Calculated properties

CsAgPSe<sub>3</sub> (space group P2<sub>1</sub>/c) by r2SCAN+rVV10 shifted to the HSE06 gap => refractive index at 54° from [001] at a wavelength of 589 nm 2.41, real part of the refractive index for E ∥ b at 589 nm 2.55, index of refraction at 589 nm along a principal axis tilted 18° from a 2.61
ordered SnSe<sub>1.5</sub>S<sub>0.5</sub> (space group Pmn2<sub>1</sub>) by r2SCAN+rVV10 shifted to the HSE06 gap => a-axis refractive index at 589 nm 3.41, real part of the refractive index for E ∥ b at 589 nm 3.43, index of refraction for c-polarized light (589 nm) 3.61
strontium silver oxide (SrAg<sub>6</sub>O<sub>4</sub>) (space group Pnna) by r2SCAN shifted to the HSE06 gap => a-axis refractive index at 589 nm 2.70, real part of the refractive index for E ∥ b at 589 nm 2.76, index of refraction for c-polarized light (589 nm) 2.71
La<sub>2</sub>SeF<sub>4</sub> (space group P4<sub>2</sub>/mnm) by r2SCAN shifted to the HSE06 gap => refractive index for 589 nm light polarised normal to the c axis 2.04, index of refraction for c-polarized light (589 nm) 2.01
C<sub>8</sub>H<sub>10</sub>N<sub>2</sub>O<sub>4</sub> (space group P-1) by r2SCAN+rVV10 shifted to the HSE06 gap => index of refraction at 589 nm along a principal axis tilted 29° from a 1.51, refractive index at 35° from [001] at a wavelength of 589 nm 1.83, refractive index at 589 nm in a direction 20° from the b axis 1.87
Sr<sub>2</sub>BiSbO<sub>6</sub> (space group P2<sub>1</sub>/c) by r2SCAN shifted to the HSE06 gap => refractive index at 17° from [001] at a wavelength of 589 nm 2.16, real part of the refractive index for E ∥ b at 589 nm 2.18, index of refraction at 589 nm along a principal axis tilted 18° from a 2.18
cesium copper iridium bromide (CsCuIrBr<sub>6</sub>) (space group C2) by r2SCAN+rVV10 shifted to the HSE06 gap => real part of the refractive index for E ∥ b at 589 nm 2.10, refractive index at 9° from [001] at a wavelength of 589 nm 1.97, refractive index n for 589 nm light polarised nearly normal to the b–c plane 2.16
K2TiI2Cl4 (space group I4/mmm) by r2SCAN+rVV10 shifted to the HSE06 gap => refractive index for 589 nm light polarised normal to the c axis 2.22, index of refraction for c-polarized light (589 nm) 2.41
C20H16CoN6O10 (space group P-1) by r2SCAN+rVV10 shifted to the HSE06 gap => index of refraction at 589 nm along a principal axis tilted 13° from a 1.51, refractive index at 37° from [001] at a wavelength of 589 nm 1.89, refractive index at 589 nm in a direction 39° from the b axis 1.96
cesium niobium fluoride (Cs<sub>3</sub>NbF<sub>7</sub>) (space group Cm) by r2SCAN shifted to the HSE06 gap => index of refraction at 589 nm along a principal axis tilted 7° from a 1.51, real part of the refractive index for E ∥ b at 589 nm 1.51, refractive index at 589 nm approximately along c* 1.52
NH<sub>4</sub>N<sub>2</sub>SO<sub>2</sub>F<sub>5</sub> (space group P2<sub>1</sub>/m) by r2SCAN+rVV10 shifted to the HSE06 gap => real part of the refractive index for E ∥ b at 589 nm 1.44, index of refraction at 589 nm along a principal axis tilted 23° from a 1.62, refractive index at 34° from [001] at a wavelength of 589 nm 1.67
KLi2AsBr6 (space group R-3) by r2SCAN+rVV10 shifted to the HSE06 gap => refractive index for 589 nm light polarised normal to the c axis 2.14, index of refraction for c-polarized light (589 nm) 2.08